First-principles data

According to WC, a Cd dopant on a Si site in beta-Si₃N₄ (1 in 18) (remark: doubtful: the moment doesn't fit the electron count, so bands are partly filled on this k-mesh) has a net spin magnetization integrated over the cell of 1.664 Bohr magnetons and a highest spin moment of any atom of 0.202 Bohr magnetons.
At the BEEF-vdW level, Ag substituting for Mo in 2H-MoTe2 (P63/mmc) (1 in 8) (remark: doubtful: the moment doesn't fit the electron count, so bands are partly filled on this k-mesh) shows a net spin magnetization integrated over the cell of 1.194 Bohr magnetons and a highest spin moment of any atom of 0.725 Bohr magnetons.
At the TM level, a neutral Sr-on-Cs antisite defect in Bi₂MgSrCs₂ (P4̄m2, no. 115) (24-atom cell) (remark: doubtful) shows a net spin magnetization integrated over the cell of 0.077 Bohr magnetons and a highest spin moment of any atom of 0.004 Bohr magnetons.
According to PBEsol, Co substituting for Ge (6-fold site) in titanite-type CaGe2O5 (C2/c) (1 in 8) has a net spin magnetization integrated over the cell of 1 Bohr magnetons and a highest spin moment of any atom of 0.601 Bohr magnetons.
At the PBEsol level, the neutral Sc vacancy (site 3 of 3) in GaIn₂Sc₃N₆ (Amm2, no. 38) (24-atom cell) (remark: doubtful: the moment doesn't fit the electron count, so bands are partly filled on this k-mesh) shows a net spin magnetization integrated over the cell of 0.733 Bohr magnetons and a highest spin moment of any atom of 0.161 Bohr magnetons.
At the PBEsol level, a Co dopant on a Cu site in GaCrCu₂O₄ (C2/m, no. 12) (1 in 8) shows a net spin magnetization integrated over the cell of 2 Bohr magnetons and a highest spin moment of any atom of 2.440 Bohr magnetons.
According to r²SCAN, a Ge dopant on a P site in Al₂In₂PAs₃ (P4̄m2, no. 115) (1 in 4) (remark: doubtful) has a net spin magnetization integrated over the cell of 0.333 Bohr magnetons and a highest spin moment of any atom of 0.084 Bohr magnetons.
At the AK13 level, a neutral Cu interstitial defect in ordered Ga₀.₂Al₀.₈Sb (I4̄, no. 82) (30-atom cell) shows a net spin magnetization integrated over the cell of 1.002 Bohr magnetons and a highest spin moment of any atom of 0.173 Bohr magnetons.